| compound | symmetry | system | method | remark | surface energy γ [J/m2] | measured |
|---|---|---|---|---|---|---|
| Al3In2Sb5 | I-4m2, No. 119 | (100) slab, slab thickness = 6.7 Å | HISS | doubtful: it includes the strain energy of another functional's geometry | 0.63 | - |
| Ge7Nb10 | P-31m, No. 162 | (10-11) slab, slab thickness = 8.4 Å | PBEsol | - | 2.06 | - |
| OSb2Sr4 | I4mm, No. 107 | (100) slab, slab thickness = 9.9 Å | PBEsol | - | 0.72 | - |
| Au3Lu | Pmmn, No. 59 | (100) slab, slab thickness = 7.4 Å | r²SCAN+rVV10 | - | 1.36 | - |
| As2PdY2 | P63mc, No. 186 | (10-10) slab, slab thickness = 14.7 Å | PET-OMat-S (machine-learned potential) | - | 1.37 | - |
| Nb3B4 | Immm | (100) surface, 7.8 Å film | PBEsol | - | 3.54 | - |
| AgAsCaO4 | I-4, No. 82 | (100) slab, slab thickness = 8.4 Å | r2SCAN | doubtful: it includes the strain energy of another functional's geometry | 0.56 | - |
| Mn2Fe3Ni2 | C2/m | (100) surface, 9.9 Å film | r2SCAN | not the ground state; doubtful: it includes the strain energy of another functional's geometry | 1.83 | - |
| AuCuSi | F-43m, No. 216 | (110) slab, slab thickness = 8.1 Å | HSE06 | doubtful: it includes the strain energy of another functional's geometry | 0.84 | - |
| AlCoF6 | R-3, No. 148 | (10-10) slab, slab thickness = 4.3 Å | PET-OMat-S (machine-learned potential) | doubtful: the cells may differ in a second way, such as a distortion that only some of them made, so their differences needn't come from the stated change | 0.34 | - |
| CoNiP2Sr | I-4m2, No. 119 | (100) slab, slab thickness = 3.8 Å | HSE06 | doubtful: it includes the strain energy of another functional's geometry | 0.98 | - |
| GeO4Si | P-421m, No. 113 | (001) slab, slab thickness = 11.2 Å | PBEsol | - | 2.59 | - |
| CaMnFeGe2 | I-4m2 | (100) surface, 3.9 Å film | HSE06 | doubtful: it includes the strain energy of another functional's geometry | 1.11 | - |
| Al4HfIr5 | P4/mmm, No. 123 | (110) slab, slab thickness = 4.2 Å | PBEsol | - | 2.46 | - |
| LuZn2 | Imma | (110) surface, 3.7 Å film | r2SCAN | - | 1.56 | - |
| Nb2MoCo | Fm-3m | (110) surface, 6.6 Å film | SevenNet-l3i5 (machine-learned potential) | - | 1.75 | - |
| PRhSe | P213, No. 198 | (001) slab, slab thickness = 11.6 Å | AM05 | doubtful: it includes the strain energy of another functional's geometry | 1.25 | - |
| Hf4N4Sc | I4/m, No. 87 | (001) slab, slab thickness = 6.7 Å | r2SCAN | - | 1.64 | - |
| Au4In2Sb | R-3m, No. 166 | (10-11) slab, slab thickness = 9.4 Å | PET-MAD-S 1.6 (machine-learned potential) | - | 0.50 | - |
| Ba2CuZn | R3m, No. 160 | (11-20) slab, slab thickness = 6.7 Å | PBEsol | - | 0.57 | - |
| Ga-III | I4/mmm | (110) surface, 18.0 Å film | PBEsol+D3 | doubtful: it includes the strain energy of another functional's geometry | 0.91 | Ga (Cmce): mean surface energy = 0.77 J/m² (293 K) |
| EuGa4 | I4/mmm, No. 139 | (100) slab, slab thickness = 8.6 Å | HISS | doubtful: it includes the strain energy of another functional's geometry | 0.78 | - |
| GaGeY | P3m1, No. 156 | (11-20) slab, slab thickness = 10.3 Å | HISS | doubtful: it includes the strain energy of another functional's geometry | 0.97 | - |
| Al2Ga2Mn3 | C2/m, No. 12 | (100) slab, slab thickness = 12.1 Å | HISS | doubtful: it includes the strain energy of another functional's geometry | 1.25 | - |